DFT results

[optB86b-vdW] (100) HfZrCoSi2 surface (space group I-4m2, no. 119), 7.6 Å film: theoretical band gap = 0.00 eV
[r²SCAN] Li3Ta2NbCo3Al3 (space group Imm2): theoretical band gap = 0.96 eV
[PBEsol] hcp Ru (space group P63/mmc), (10-11) surface, 10.2 Å film: theoretical band gap = 0.00 eV [measured: bulk Ru (hexagonal, P63/mmc): band gap 0 eV (a metal, no gap)]
[HSE06] MoSi2, (101) film, about 12 Å thick, with As for the outermost Si: theoretical band gap = 0.00 eV
[EV93] (001) TaRh2 surface (space group I41/amd, no. 141), 12.0 Å film: theoretical band gap = 0.00 eV
[HSEsol] (010) CsAsH surface (space group C2/m, no. 12), 8.5 Å film: theoretical band gap = 0.57 eV
[LDA] Cs2HOCl, (010) film, about 9 Å thick (on the ordered crystal's own axes), with Tl for the outermost Cs: theoretical band gap = 3.38 eV
[HSE06] VPt4Pd2 (space group C2/m): theoretical band gap = 0.00 eV
[HSE06] Ni4Au2Sn7, (001) film, about 8 Å thick (on the ordered crystal's own axes): theoretical band gap = 0.00 eV
[HSE06] (11-20) MgCuP surface (space group P63mc, no. 186), 5.9 Å film (remark: doubtful: the cells may differ in a second way, such as a distortion that only some of them made, so their differences needn't come from the stated change): theoretical band gap = 1.96 eV
[r²SCAN+D3(BJ)] CdSn5O6 (space group Pm, no. 6), sheet, 1 layer: theoretical band gap = 1.72 eV
[LDA] Fe2Te (space group P-3m1, no. 164): theoretical band gap = 0.00 eV
[HISS] InGeS3 (space group P-31m, no. 162), sheet, 4 layers: theoretical band gap = 2.64 eV
[optPBE-vdW] (010) BaBi2O6 surface (space group Fddd, no. 70), 4.0 Å film: theoretical band gap = 1.56 eV [measured: bulk BaBi2O6 (PbSb2O6 type, P-31m): band gap 1.93 eV]
[WC] Cu6SeS3Cl4 (space group R3): theoretical band gap = 0.00 eV
[PBEsol+D3] Au4ZnHgGe2S8 (space group Pm, no. 6): theoretical band gap = 0.80 eV
[LDA] Sn2Ge8SeS5Te4 (space group Amm2): theoretical band gap = 0.17 eV
[r²SCAN] InGaBP3 (space group Cm), (010) surface, 3.7 Å film: theoretical band gap = 2.00 eV
[r²SCAN] WFePt2 (space group I4/mmm, no. 139): theoretical band gap = 0.00 eV
[HSE06] PdAuIn2 (space group Fm-3m), (110) surface, 9.4 Å film: theoretical band gap = 0.00 eV
[HSEsol] Bi4Te4SeS (space group P2/m, no. 10): theoretical band gap = 0.68 eV
[HSE06] CaLa2Ag5Au (space group Amm2, no. 38): theoretical band gap = 0.00 eV
[HSEsol] RhAsTe (space group P213), (001) surface, 15.4 Å film: theoretical band gap = 0.57 eV
[HSE06] Mg3Au2In2Ge2 (space group Cm, no. 8): theoretical band gap = 0.00 eV